Calculated properties

r2SCAN meta-GGA run on zinc blende Si₀.₅Ge₀.₅, C–vacancy complex (C_Si–V_Ge), chemically ordered alloy, total spin moment of 1 μ_B in the -1 charge state and 0 μ_B in the -2 charge state (remark: the same atoms are lower as another defect; such values missed their lab check) finished: PL FWHM (0 K, hole capture, initial charge -2) = 0.14 eV
r2SCAN meta-GGA run on 4H-SiC [P63mc], P on Si's site next to a vacancy of Si, on the hexagonal site of Si and the quasi-cubic site of Si, net spin 1 μB at charge -2 and 0 μB at charge -3 (remark: such values missed their lab check) finished: PL FWHM (0 K, hole capture, initial charge -3) = 0.31 eV
DD-r2SCAN run on monoclinic hafnium oxide [P2₁/c, No. 14], Sn–H complex (Sn_Hf–Hᵢ), spin state with total moment 1 μB for defect charge 0 and 0 μB for defect charge -1, metastable form of the defect at charge -1 (remark: one charge is never the lowest (negative U); the host also self-traps holes; such values missed their lab check) finished: PL FWHM (0 K, hole capture, initial charge -1) = 0.60 eV
HISS run on beta-Ga2O3 [C2/m], Os on Ga's site, on the Ga site with 6 O neighbours at a mean 2.00 Å, net spin 3 μB at charge +2 and 2 μB at charge +1 (remark: the host also self-traps holes; such values missed their lab check) finished: PL FWHM (0 K, hole capture, initial charge +1) = 0.54 eV
HISS run on HfZrO4 [Pc], Sb on Hf's site, net spin 1 μB at charge 0 and 0 μB at charge -1 (remark: one charge is never the lowest (negative U); the host also self-traps holes; such values missed their lab check) finished: PL FWHM (0 K, hole capture, initial charge -1) = 0.57 eV
HSE06 hybrid DFT run on cubic yttrium oxide [Ia3̄, No. 206], Co at the Y position (Co_Y), on Y bonded to 6 O at 2.28 Å on average, magnetization 4 μB per cell at charge 0 and 3 μB per cell at charge -1 (remark: such values missed their lab check) finished: 0 K emission peak width (FWHM) for capture of a CBM electron by the 0 charge state = 0.60 eV
HSE06 hybrid DFT run on diamond cubic silicon [Fd3̄m, No. 227], As–Sb complex (As_Si–Sb_Si), spin state with total moment 0 μB for defect charge +2 and 1 μB for defect charge +1 (remark: the pair isn't bound at some charges; such values missed their lab check) finished: 0 K emission peak width (FWHM) for capture of a CBM electron by the +2 charge state = 0.06 eV, PL FWHM (0 K, hole capture, initial charge +1) = 0.12 eV
HISS run on cubic diamond (carbon), interstitial C (Cᵢ), spin state with total moment 1 μB for defect charge +1 and 0 μB for defect charge 0 (remark: the spin is unsure; may be a broken-symmetry spin state; such values missed their lab check) finished: 0 K emission peak width (FWHM) for capture of a CBM electron by the +1 charge state = 0.25 eV, PL FWHM (0 K, hole capture, initial charge 0) = 0.12 eV
HISS run on w-aluminum nitride, As at the Al position (As_Al), spin state with total moment 1 μB for defect charge -3 and 0 μB for defect charge -4 (remark: one charge is never the lowest (negative U); an unsure charge correction; such values missed their lab check) finished: PL FWHM (0 K, hole capture, initial charge -4) = 0.53 eV
HSE06 hybrid DFT run on hexagonal La2O3 [P-3m1], Sb on La's site, net spin 0 μB at charge +2 and 1 μB at charge +1, in a metastable form at charge +1 (remark: one charge is never the lowest (negative U); one vibration describes it poorly; the host also self-traps holes; such values missed their lab check) finished: PL FWHM (0 K, hole capture, initial charge +1) = 0.41 eV
DD-r2SCAN run on cubic indium oxide, Ir at the In position (Ir_In), on In bonded to 6 O at 2.18 Å on average, magnetization 2 μB per cell at charge +2 and 1 μB per cell at charge +1 (remark: the host also self-traps holes; such values missed their lab check) finished: PL FWHM (0 K, hole capture, initial charge +1) = 0.41 eV
HISS run on baddeleyite (zirconia), N at the O position (N_O), oxygen site having 3 zirconium neighbours, mean distance 2.09 Å, excess of spin-up over spin-down worth 0 μB at charge +3 and 1 μB at charge +2, charge +3 relaxed to a metastable form (remark: one charge is never the lowest (negative U); a lower electronic state was found; such values missed their lab check) finished: 0 K emission peak width (FWHM) for capture of a CBM electron by the +3 charge state = 0.66 eV
HISS run on rutile tin dioxide, Co at the Sn position (Co_Sn), spin state with total moment 1 μB for defect charge 0 and 2 μB for defect charge -1, metastable form of the defect at charge -1 (remark: a lower electronic state was found; such values missed their lab check) finished: 0 K emission peak width (FWHM) for capture of a CBM electron by the 0 charge state = 0.60 eV, PL FWHM (0 K, hole capture, initial charge -1) = 0.50 eV
HISS run on rutile titanium dioxide [P4₂/mnm, No. 136], O vacancy (V_O), spin state with total moment 0 μB for defect charge +2 and 1 μB for defect charge +1 (remark: depends on the cell's size; the host also self-traps holes; such values missed their lab check) finished: PL FWHM (0 K, hole capture, initial charge +1) = 0.58 eV
DD-r2SCAN run on zinc blende gallium antimonide [F4̄3m, No. 216], Cu at the Ga position (Cu_Ga), spin state with total moment 1 μB for defect charge -1 and 0 μB for defect charge -2 (remark: depends on the cell's size; such values missed their lab check) finished: 0 K emission peak width (FWHM) for capture of a CBM electron by the -1 charge state = 0.05 eV, PL FWHM (0 K, hole capture, initial charge -2) = 0.05 eV
HISS run on rhombohedral LaAlO3 [R-3c], vacancy of Al, net spin 1 μB at charge 0 and 0 μB at charge -1 (remark: the same atoms are lower as another defect; one charge is never the lowest (negative U); such values missed their lab check) finished: 0 K emission peak width (FWHM) for capture of a CBM electron by the 0 charge state = 0.53 eV
HSE06 hybrid DFT run on hexagonal gallium nitride, Ta interstitial (Taᵢ), spin state with total moment 1 μB for defect charge +2 and 0 μB for defect charge +1, metastable form of the defect at charge +2 (remark: the same atoms are lower as another defect; such values missed their lab check) finished: 0 K emission peak width (FWHM) for capture of a CBM electron by the +2 charge state = 0.32 eV, PL FWHM (0 K, hole capture, initial charge +1) = 0.28 eV
DD-r2SCAN run on hafnium silicate (HfSiO₄) [I4₁/amd, No. 141], Si-on-Hf antisite (Si_Hf), spin state with total moment 1 μB for defect charge +1 and 0 μB for defect charge 0 (remark: the same atoms are lower as another defect; such values missed their lab check) finished: 0 K emission peak width (FWHM) for capture of a CBM electron by the +1 charge state = 0.63 eV
HISS run on alpha-alumina [R3̄c, No. 167], Zr at the Al position (Zr_Al), spin state with total moment 0 μB for defect charge +1 and 1 μB for defect charge 0 (remark: such values missed their lab check) finished: PL FWHM (0 K, hole capture, initial charge 0) = 0.75 eV
r2SCAN meta-GGA run on zinc-blende GaAs [F-43m], Pd on Ga's site, net spin 3 μB at charge 0 and 2 μB at charge -1 (remark: the spin is unsure; such values missed their lab check) finished: 0 K emission peak width (FWHM) for capture of a CBM electron by the 0 charge state = 0.10 eV, PL FWHM (0 K, hole capture, initial charge -1) = 0.10 eV
HISS run on CuAu-I ordered In₀.₅Ga₀.₅As, Au at the Ga position (Au_Ga), spin state with total moment 0 μB for defect charge 0 and 1 μB for defect charge -1 (remark: the spin is unsure; such values missed their lab check) finished: 0 K emission peak width (FWHM) for capture of a CBM electron by the 0 charge state = 0.09 eV, PL FWHM (0 K, hole capture, initial charge -1) = 0.09 eV
HISS run on wurtzite zinc oxide, Os at the Zn position (Os_Zn), spin state with total moment 1 μB for defect charge +3 and 0 μB for defect charge +2 (remark: such values missed their lab check) finished: 0 K emission peak width (FWHM) for capture of a CBM electron by the +3 charge state = 0.48 eV
HISS run on rutile GeO2 [P42/mnm], As on Ge's site, net spin 1 μB at charge 0 and 0 μB at charge -1 (remark: one charge is never the lowest (negative U); such values missed their lab check) finished: PL FWHM (0 K, hole capture, initial charge -1) = 0.71 eV
r2SCAN meta-GGA run on zinc blende gallium phosphide, Ni at the Ga position (Ni_Ga), spin state with total moment 3 μB for defect charge 0 and 2 μB for defect charge -1 (remark: such values missed their lab check) finished: 0 K emission peak width (FWHM) for capture of a CBM electron by the 0 charge state = 0.14 eV, PL FWHM (0 K, hole capture, initial charge -1) = 0.13 eV
HISS run on β-silicon nitride [P6₃/m, No. 176], Ge–P complex (Ge_Si–P_Si), spin state with total moment 1 μB for defect charge -2 and 0 μB for defect charge -3 (remark: it has rearranged away from the named sites; one charge is never the lowest (negative U); the pair isn't bound at some charges; such values missed their lab check) finished: PL FWHM (0 K, hole capture, initial charge -3) = 0.67 eV
r2SCAN meta-GGA run on zinc blende cadmium telluride, Ge at the Cd position (Ge_Cd), spin state with total moment 1 μB for defect charge +1 and 0 μB for defect charge 0 (remark: such values missed their lab check) finished: 0 K emission peak width (FWHM) for capture of a CBM electron by the +1 charge state = 0.14 eV, PL FWHM (0 K, hole capture, initial charge 0) = 0.13 eV
DD-r2SCAN run on wurtzite beryllium oxide, B at the Be position (B_Be), spin state with total moment 1 μB for defect charge 0 and 0 μB for defect charge -1 (remark: one charge is never the lowest (negative U); such values missed their lab check) finished: PL FWHM (0 K, hole capture, initial charge -1) = 1.18 eV
DD-r2SCAN run on cubic scandium oxide [Ia3̄, No. 206], N at the O position (N_O), spin state with total moment 1 μB for defect charge +4 and 2 μB for defect charge +3, metastable form of the defect at charge +3 (remark: it has rearranged away from the named sites; one charge is never the lowest (negative U); such values missed their lab check) finished: 0 K emission peak width (FWHM) for capture of a CBM electron by the +4 charge state = 0.56 eV, PL FWHM (0 K, hole capture, initial charge +3) = 0.58 eV
r2SCAN meta-GGA run on tetragonal strontium titanate, Hg at the Ti position (Hg_Ti), spin state with total moment 1 μB for defect charge +1 and 0 μB for defect charge 0, metastable form of the defect at charge +1 (remark: one charge is never the lowest (negative U); depends on the cell's size; may include a distortion of the host itself; such values missed their lab check) finished: 0 K emission peak width (FWHM) for capture of a CBM electron by the +1 charge state = 0.42 eV
HSE06 hybrid DFT run on cubic boron nitride, Cu replacing B, total spin moment of 3 μB in the +1 charge state and 2 μB in the 0 charge state (remark: such values missed their lab check) finished: 0 K emission peak width (FWHM) for capture of a CBM electron by the +1 charge state = 0.44 eV
HISS run on sphalerite (zinc sulfide), S-on-Zn antisite (S_Zn), spin state with total moment 0 μB for defect charge 0 and 1 μB for defect charge -1 (remark: a lower electronic state was found; such values missed their lab check) finished: PL FWHM (0 K, hole capture, initial charge -1) = 0.25 eV
DD-r2SCAN run on ZB indium phosphide, Ag at the In position (Ag_In), spin state with total moment 2 μB for defect charge 0 and 1 μB for defect charge -1 (remark: such values missed their lab check) finished: 0 K emission peak width (FWHM) for capture of a CBM electron by the 0 charge state = 0.11 eV, PL FWHM (0 K, hole capture, initial charge -1) = 0.10 eV